Calculations on P63/mmc Al5C3N(0001) on R-3 ZnTiO3(0001) with r2SCAN+rVV10 with HSE06 band edges yield a valence band discontinuity ΔE_v (positive if higher in Al5C3N) of 2.33 eV and a conduction band discontinuity ΔE_c (positive if higher in Al5C3N) of -0.129 eV. With r2SCAN+rVV10 with HSE06 band edges, we obtain for F-43m GaSb(110) on Fd-3m ZnCr2O4(110) a valence band discontinuity ΔE_v (positive if higher in GaSb) of 2.20 eV and a conduction band discontinuity ΔE_c (positive if higher in GaSb) of -1.44 eV. With r2SCAN+rVV10 with HSE06 band edges, we obtain for Li3As(0001) on top of Sb2Te3(0001) a valence band discontinuity ΔE_v (positive if higher in Li3As) of 0.407 eV and a conduction band discontinuity ΔE_c (positive if higher in Li3As) of 1.28 eV. With r2SCAN+rVV10 with HSE06 band edges, we obtain for ThO2(111) on top of Ge(111) a valence band discontinuity ΔE_v (positive if higher in ThO2) of -2.10 eV and a conduction band discontinuity ΔE_c (positive if higher in ThO2) of 3.26 eV. Calculations on SnS2(0001) on top of Bi2Ti4O11(20-1) with r2SCAN+rVV10 with HSE06 band edges yield a valence band discontinuity ΔE_v (positive if higher in SnS2) of -0.495 eV and a conduction band discontinuity ΔE_c (positive if higher in SnS2) of -1.77 eV. With r2SCAN+rVV10 with HSE06 band edges, we obtain for In2Si2O7(010) on top of Si(111), lattice match 3 a valence band discontinuity ΔE_v (positive if higher in In2Si2O7) of -3.63 eV and a conduction band discontinuity ΔE_c (positive if higher in In2Si2O7) of 0.0340 eV. Calculations on PbZrO3(001) on top of ZnGa2Te4(001), lattice match 2 with r2SCAN+rVV10 with HSE06 band edges yield a valence band discontinuity ΔE_v (positive if higher in PbZrO3) of -1.25 eV and a conduction band discontinuity ΔE_c (positive if higher in PbZrO3) of 0.746 eV. Calculations on HfSe2(0001) on top of hexagonal CdS(11-20) with r2SCAN+rVV10 with HSE06 band edges yield a valence band discontinuity ΔE_v (positive if higher in HfSe2) of 0.554 eV and a conduction band discontinuity ΔE_c (positive if higher in HfSe2) of -0.638 eV.